Calculated properties

formula, symmetry, case, method, remark, result
gamma-MoC, P-6m2, "Co substituting for Mo, 1 in 18", PBEsol+DMFT, -, largest lasting moment of a d shell in the paramagnet 0.198 μB; largest instantaneous moment of a d shell 1.706 μB
ScFe₄Si₂(001) surface, P4₂/mnm, 9.3 Å film, LDA, doubtful: it includes the strain energy of another functional's geometry, surface energy 3.23 J/m2